DFT results

Compound, Symmetry, Theory, Remark, Result
orthorhombic YNi3Si2, Imma, "r²SCAN, from the optical spectrum", -, intraband plasma frequency 3.49 eV
orthorhombic LiNiMnO4, Imma, DFT-r2SCAN, -, rigidity modulus 68 GPa; Young's modulus of elasticity 177 GPa
monoclinic Ag2CdGeTe2Se2 (100), C2, DFT-r2SCAN, may be polar, specific surface energy 0.68 J/m²
TeSe4I, C2/m, vdW-DF-cx, -, density ρ 5.79 g/cm^3; E_hull (compound itself excluded from the hull) 141 meV atom⁻¹; D(EF) 0.45 per eV per atom